Computed values

the gas-phase protolysis AlF3 + CH3C(O)OH → Al(CH3C(O)O)F2 + HF
functional: PBE0-D3(BJ)//ωB97X-D3(BJ)
remark: the same calculation in ωB97M-V missed its lab check on activation energies; the saddle lies below the separated products
ΔH‡ (298 K, singlet path, vs. separated reactants): -57.8 kJ/mol

m-zirconium(IV) oxide, Cr atom occupying a Zr lattice site (CrZr), charge -2, spin 2, about C1 symmetry, nucleus: Cr with 4 O at 1.98 to 2.12 Å, part of the defect and with the most spin
functional: DD-PBE0 on HSE06 geometries
remark: transition-metal guests' couplings missed their lab check; the orbital term is left out, and may be large
isotropic ⁵³Cr hyperfine coupling constant: 15.0 MHz
anisotropic hyperfine constant b of ⁵³Cr (A∥ = a + 2b): -5.12 MHz

Ge adatom on adsorbate-free, siloxane-terminated α-quartz SiO2(0001), single-adatom limit
functional: transition-state theory on HSE06//r2SCAN+rVV10 with r2SCAN+rVV10's prefactor
remark: the same calculation in r2SCAN+rVV10 missed its lab check on barriers; only a scale, as the barrier is under 3 kT
single-path hopping rate in the most favorable direction at 250 °C: 2.4e+11 s⁻¹
single-path hopping rate in the most favorable direction at 400 °C: 4.1e+11 s⁻¹

molybdenum mononitride (MoN) (Pnma), O diffusing interstitially, at rest O takes a site of N and pushes that atom out, in the fastest direction, along [010]
functional: r2SCAN+rVV10 + harmonic transition-state theory on rescaled r2SCAN geometries and vibrations
remark: not checked against measurements; the lowest interstitial has a host atom off its site, which may take a high barrier to reach; in the undisturbed crystal it would dissolve less, bind to vacancies much more strongly and perhaps move faster; the small cell strains the saddle, raising its energy; one saddle of the network is mostly a move of host atoms, with an assumed prefactor; one hop wasn't confirmed by a DFT saddle, so a barrier may be higher; a lower path may have been missed; most of the impurity would be trapped at vacancies, so a measured diffusivity would be lower; reaching this path from the most stable site may cost more
log10 of the diffusion coefficient in m²/s at 100 °C: -42.7
log10 of the diffusion coefficient in m²/s at 400 °C: -26.9
log10 of the diffusion coefficient in m²/s at 800 °C: -19.5
diffusion activation energy Q (from the slope of the Arrhenius plot at 400 °C): 2.64 eV
base-10 logarithm of the Arrhenius prefactor for diffusion in m²/s at 400 °C: -7.1

near-interface O vacancy with 2 N substituted for 2 O beside it, for amorphous HfO2 on amorphous SiO2, 0.3 Å into the amorphous HfO2 from interface 1
functional: HISS
remark: one site in one model; a lower structure may be missing; includes a wider rearrangement of the stack; not checked against measurements
passivation reaction energy (negative if exothermic) exchanging atoms with N2 molecules and O2 molecules, Fermi level at mid-gap of amorphous HfO2: 6.68 eV

corundum (aluminum(III) oxide), complex formed by a C atom occupying an O lattice site and a Ge atom occupying an Al lattice site (CO–GeAl), in its lowest form at each charge
functional: DD-r2SCAN
remark: the supercell may bias an open shell's anisotropy; not checked against measurements
lowest of the three principal elastic dipole components, charge +1, Fermi level pinned to the VBM (positive = lattice dilation): 6.0 eV
intermediate principal double-force moment of the defect (elastic dipole, positive = expansive), charge +1, Fermi level at the top of the valence band: 8.3 eV
maximum eigenvalue of the elastic dipole tensor Pij for q = +1 and EF = E_VBM (positive = expansive): 19.1 eV

fluorinated beta-Ga2O3(010), 11.6 F/nm², ligand transfer F* + GeCl4 → Cl* + GeFCl3, which hands Cl to a top Ga atom (originally bonded to 3 F and 2 O), 1.37 nm² cell
functional: RPBE//r2SCAN+rVV10
remark: not checked against measurements; the ligand ends on another atom; the surface is metastable, as it has a lower form
ΔE_reaction, most strongly bound state found to noninteracting products: -0.39 eV

CuBe(111) slab (Pm-3m), 15.4 Å slab, with a stepped cut in a cell of 3.78 × 6.54 Å, for the outermost Cu atom
functional: r²SCAN
q_Bader: -0.95 e
d_min(Cu-Be): 2.166 angstrom

scission of the germanium–oxygen bond in Ge(OH)3-OSiH3 (a molecular model for the oxide of SiGe) by H3PO4 in water, 2 further explicit waters, etchant at 1 mol/L, an alternative to the lowest path found, associative path
functional: ωB97M-V/SMD//B3LYP-D4
remark: this method missed its lab check
ΔG‡ at 25 °C (maximum rise in G from the reactants or any prior minimum): 49.1 kJ/mol

amorphous GaZnO_x (Ga/Zn = 2/1), Ga atom (neighbours O at 1.86, 1.87, 1.90 and 1.91 Å; nearest metal Ga at 2.87 Å; 2.28 Å from the defect) at an O vacancy (charge +2; the missing O was bonded to 2 Ga and 1 Zn; nearest metals Ga at 2.0 Å, Ga at 2.3 Å, Zn at 2.5 Å, Ga at 3.1 Å and Ga at 3.4 Å)
functional: HSE06 on r2SCAN geometries
remark: such values missed their lab check; a learned potential made the glass; includes a lasting rearrangement of the glass
⁷¹Ga quadrupolar coupling constant C_Q: -19.6 MHz
electric-field-gradient (EFG) asymmetry η: 0.60

bare C54-TiSi2(001), Al atom (in C2H6Al; bonded to 2 C, and to 2 Si and 2 Ti of the surface) of reacted AlHMe2 (split into C2H6Al (on Si and Ti) and H (on Si and Ti)), coverage 0.64 per nm²
functional: PBEsol ΔSCF on r2SCAN+rVV10 geometries
remark: not checked against measurements; the thin slab distorts; the surface is metastable, as it has a lower form; other products may be lower
core-level Al 2p3/2 binding-energy shift (relative to Al bonded to H and 2 C in gaseous AlHMe2, after adding the adsorbate-free surface's work function): -3.31 eV

vacant As site near the boundary between Al2O3 and In0.5Ga0.5As(110), 9.1 Å into the In0.5Ga0.5As from interface 2, the lower (110) face of In0.5Ga0.5As against Al2O3, at a site bonded to 2 Ga + 2 In
functional: r²SCAN
remark: one site in one model; one charge is only metastable; the same calculation in HSE06 missed its lab check
Et − Ev (+3/+2), In0.5Ga0.5As: -0.24 eV
Et − Ev (+3/+1), In0.5Ga0.5As: -0.48 eV
Et − Ev (+2/+1), In0.5Ga0.5As: -0.72 eV
Et − Ev (+1/0), In0.5Ga0.5As: 0.54 eV
Et − Ev (+1/-1), In0.5Ga0.5As: 0.42 eV
Et − Ev (0/-1), In0.5Ga0.5As: 0.30 eV

reconstructed amorphous HfO2 with F, recoil ejection of F from the surface, kick along the outward normal to the F atom, which has 1 F-Hf bond to the surface and is outermost, 1.19 nm² cell at 0 K, one trajectory after a recoil of 7.929 eV
functional: r2SCAN molecular dynamics
remark: the fragment may still share charge with the slab where its flight was stopped; a learned potential made the glass
change in potential energy ΔU at t = 6.23 fs: 1.63 eV
change in potential energy ΔU at t = 13.47 fs: 3.40 eV
change in potential energy ΔU at t = 20.51 fs: 4.43 eV
change in potential energy ΔU at t = 30.24 fs: 5.31 eV
change in potential energy ΔU at t = 41.34 fs: 5.81 eV
change in potential energy ΔU at t = 51.42 fs: 6.05 eV

homogeneous gas-phase silylation step IrCl3 + SiH2Cl2 → Ir(SiHCl2)Cl2 + HCl
functional: transition-state theory with Eckart tunneling on ωB97M-V//ωB97X-D3(BJ)
remark: not checked against measurements; overstated, as the saddle lies below the reactants; strong spin-orbit coupling is left out
log₁₀ reaction probability per collision (100 °C, high-pressure limit): 0.0
log₁₀ reaction probability per collision (200 °C, high-pressure limit): -0.3
log₁₀ reaction probability per collision (300 °C, high-pressure limit): -1.0
log₁₀ reaction probability per collision (400 °C, high-pressure limit): -1.5

amorphous InGaO_x (In/Ga = 3/1), O atom (neighbours In at 2.06 Å (which has 6 O), In at 2.11 Å (6 O), In at 2.13 Å (6 O); 3.42 Å from the defect) at an O vacancy with one H 2.3 Å away (charge -1; as H on metal; the missing O was bonded to 3 In; the metals nearest to the vacant site are In at 1.3 Å, In at 2.0 Å, In at 2.5 Å, In at 3.7 Å and In at 3.8 Å)
functional: HSE06 on r2SCAN geometries
remark: such values missed their lab check; a learned potential made the glass; the structure isn't a minimum in HSE06; it may ionize in a larger cell; metals trap two of the electrons, and in HSE06 such forms are almost never as stable as charge +1
¹⁷O quadrupolar coupling constant C_Q: -3.55 MHz
electric-field-gradient (EFG) asymmetry η: 0.48

oxidative addition reaction Pt(CH2CHCH2)2 + CH3CH2I → Pt(CH2CHCH2)2(C2H5)I in the gas phase
functional: ωB97X-D3(BJ)
q(Pt) (Hirshfeld, product): 0.47 e

CH3NCH2 adsorbate on Al-terminated Al3Ti(110) bearing 8.6 C atoms nm⁻², 1.4 nm² cell
functional: rev-vdW-DF2
remark: the surface itself rearranges; the layer rearranges into a lower form than its reference; the layer has a lower arrangement that the search missed; may include a further rebuilding of the surface
d_min(C–Al), adsorbate C to surface Al: 2.00 angstrom
d_min(N–Al), adsorbate N to surface Al: 1.80 angstrom
longest intra-adsorbate C-H bond length: 1.12 angstrom
longest intra-adsorbate C-N bond length: 1.47 angstrom

clean AlN(10-10), reaction AsH3(g) → AsH2* + H* (dissociative adsorption; AsH2 goes to the Al atom and H to the N atom) at two top atoms that face each other across a trough (bare Al and bare N), 1.23 nm² cell
functional: transition-state theory on r2SCAN+rVV10
remark: this method missed its lab check on barriers
log10 surface reaction rate constant (s⁻¹, from the adsorbed state, 1100 °C): 12.2
log10 surface reaction rate constant (s⁻¹, from the adsorbed state, 1350 °C): 12.4
log10 surface reaction rate constant (s⁻¹, from the adsorbed state, 1600 °C): 12.5

amorphous indium gallium zinc oxide with an atomic ratio of In:Ga:Zn = 1:4:1, O atom (bonded to 3 Ga at 1.81 to 1.97 Å), defect-free, quenched sample 8
functional: LAK on r2SCAN geometries
remark: such values missed their lab check; a learned potential made the glass
¹⁷O quadrupolar coupling constant C_Q: 3.86 MHz

otherwise unpassivated InAs(110) surface, reaction AsH2C(CH3)3(g) + Cl* → AsHC(CH3)3* + HCl(g) (exchange with a surface group; the molecule's H atom bonds to the surface group's Cl atom, and the rest of the molecule stays on the surface) at a surface In atom, a neighbouring As bears H, 1.57 nm² cell
functional: r2SCAN+rVV10
remark: not checked against measurements
energy of adsorption before reaction, with negative values for bound states: -1.09 eV
E_rxn (separated products vs. separated reactants): 0.72 eV

SiH2I adsorbed on Si-terminated IrSi(011) (axes b < a < c) precovered with 4.4 PF3 per nm², 1.57 nm² cell
functional: r2SCAN+rVV10//rev-vdW-DF2
remark: the same calculation in rev-vdW-DF2 missed its lab check on clean surfaces; an adsorbed state may be short-lived
formation energy w.r.t. SiH4(g) + HI(g) + H2(g): -1.10 eV
adsorption energy difference from the bare surface (positive if weaker): 1.79 eV

reaction Ni(tmeda)* → Ni(CH3N(CH2)CH2CH2N(CH3)CH3)* + H* on Al-terminated Ni2Al3(10-11), tmeda: tetramethylethylenediamine
functional: rev-vdW-DF2
remark: this method missed its lab check
activation barrier relative to the adsorbed reactant: 1.39 eV

Ga on Si's site near the interface of amorphous SiO2 on amorphous InGaZnO4, 0.1 Å into the amorphous SiO2 from interface 1, at a site bonded to 4 O
functional: TASK
remark: one site in one model; one charge is only metastable; involves a charge at which the stack's own anions bond to each other; not converged with the cell's size; the same calculation in HSE06 missed its lab check
(+1/0) charge transition level above the a-InGaZnO4 VBM: -0.91 eV

pristine (100) face of MgO, ordered monolayer of the sulfonic acid C12H26O3S (R-SO3H → RSO3* + H*, R = dodecyl, H* on a surface anion), 3.79 molecules per nm², 1 per cell
functional: BEEF-vdW on rev-vdW-DF2 geometries
remark: this kind of calculation missed its lab check; such changes were mostly too negative
ΔΦ (vacuum level shift, no band bending): 0.92 eV